| Crystal | System | Method | Remark | Mean cation Bader charge QB in cation layer 7 from the positively polarised surface [e] | Mean cation Bader charge QB in cation layer 8 from the positively polarised surface [e] |
|---|---|---|---|---|---|
| unsupported (101) nanosheet comprising 8 cationic layers of orthorhombic Pca21-Hf0.5Zr0.5O2 | polar axis [001], Hf planes alternating with Zr planes, NH-for-O substitution at a coverage of 1 per 37 Å² on each surface | r²SCAN+rVV10 | not checked against measurements | 2.63 | 2.56 |